Calculated properties

Within HSE06 on r2SCAN geometries, an O atom (bonded to 2 In and 1 Ga; 1.41 Å from the defect) at an O vacancy holding two H (charge +2; as one H on metal and a hydroxyl; the missing O was bonded to 3 In; nearest metals In at 2.0 Å, In at 2.1 Å, In at 2.3 Å, Zn at 3.1 Å and In at 3.2 Å) in amorphous InGaZnO4 (remark: such values missed their lab check; a learned potential made the glass) is found to have a quadrupole coupling C_Q of ¹⁷O of 3.18 MHz.